DFT results

Crystal & Symmetry & System & Functional & Remark & Result \\
\hline
orthorhombic Y$_2$LuAu$_5$ & Amm2, No. 38 & - & PBEsol & doubtful: the cell and its end members may not have kept one structure & ΔH$_{mix}$ relative to Y$_3$Au$_5$ (P$\bar{6}$2m) and Lu$_3$Au$_5$ (P$\bar{6}$2m) -0.941 meV/atom \\
LaPdGa2Si & Imm2 & (100) surface, 6.3 Å film & r2SCAN+SOC & - & WF 3.95 eV \\
BaAg2Sb2 & P4/nmm & (110) surface, 9.5 Å film & HSE06 & - & theoretical energy gap 0.00 eV \\
rhombohedral Ti$_2$Pt$_2$GeSi & R3m, No. 160 & Hf dopant on a Ti site (HfTi) (site 1 of 4), 8.33% Hf doping & PBEsol & - & theoretical largest energy gap near the Fermi level 0.914 eV; theoretical energy separation between the highest filled and lowest empty states 0.914 eV \\
orthorhombic Ba$_3$Ge$_2$Si$_2$ & Immm, No. 71 & neutral vacancy on the Ge sublattice (VGe), 35-atom cell, chemical potentials of the pure elements & PET-OMAD-S (machine-learned potential) & - & E$_{form}$ 1.42 eV \\
TiPt2Ga & P63/mmc & (10-10) surface, 10.9 Å film & PBEsol & - & electronic DOS in a window of about ±0.2 eV centered on the Fermi energy 0.596 states/eV per atom \\
orthorhombic ScTeSe & Cmcm, No. 63 & - & HSE06 & - & electronic DOS in a window of about ±0.2 eV centered on the Fermi energy 0.149 states/eV per atom \\
Ga2SeSTe & Cc & - & r²SCAN & - & atomic volume 27.5 Å³/atom \\
okayamalite (Ca$_2$B$_2$SiO$_7$) & - & S dopant on an O site (SO) (next to 2 B), substituted fraction x = 1/28 & r2SCAN+rVV10 & - & substitution energy 6.53 eV \\
monoclinic LaAgGeTe$_3$ & P2$_1$/m, No. 11 & neutral vacancy on the Te sublattice (VTe) (next to 1 Ag, 2 Ge and 3 La), 24-atom cell, chemical potentials of the pure elements & PBEsol & - & E$_{form}$ 2.33 eV \\
1T-NbSe$_2$ & - & - & HSE06 & - & electronic DOS in a window of about ±0.4 eV centered on the Fermi energy 0.460 states/eV per atom \\
hexagonal Ta$_2$V$_3$Rh & P6$_3$/mmc, No. 194 & Ti dopant on a Ta site (Ti$_\text{Ta}$), substituted fraction x = 1/12 & LDA & doubtful: it includes the strain energy of another functional's geometry & substitution energy -0.02 eV \\
orthorhombic Ca$_2$VO$_4$(0 1 0) surface & Pbam, No. 55 & d$_{slab}$ = 9.2 Å & r²SCAN & - & ionization potential (IP) 3.02 eV \\
tetragonal Cs$_2$CuAuCl$_2$Br$_4$(1 0 0) surface & I4/mmm, No. 139 & d$_{slab}$ = 3.7 Å & r²SCAN & - & electron affinity χ 5.08 eV \\
triclinic InAl$_3$B$_2$P$_6$ & P1, No. 1 & - & r²SCAN & - & a-axis lattice constant 3.657 angstrom; b-axis length 6.181 angstrom; unit-cell parameter c 9.781 angstrom \\
orthorhombic AuAg$_2$(1 0 0) surface & Immm, No. 71 & d$_{slab}$ = 8.5 Å & r²SCAN & doubtful & electronic DOS in a window of about ±0.2 eV centered on the Fermi energy 0.269 states/eV per atom \\